Simulation summary

Compound, System, Theory, Remark, ¹⁷O quadrupolar coupling constant C_Q [MHz]
low-density a-InGaZnO4 (ρ = 5.53 g/cm³), "O atom (bonded to 1 In, 1 Ga and 2 Zn at 1.84 to 2.29 Å), defect-free quenched configuration #6", LAK on r2SCAN geometries, such values missed their lab check; a learned potential made the glass, -2.82